Calculated properties

MACE-MPA-0 (machine-learned potential) gives Pb$_2$ZrHfO$_6$ [Pmm2] ((001)-plane biaxial strain: +2%, cell clamped out of plane) an energy relative to the unstrained structure of 11.55 meV/atom and an average in-plane stress (σ$_{xx}$ + σ$_{yy}$)/2 (tensile > 0) of 5.911 GPa.
DFT-PBEsol gives TaNbO$_5$ [P2/m] (sheared by +2.25% between the [010] and [100] axes) an average electron effective mass of 0.44 m0.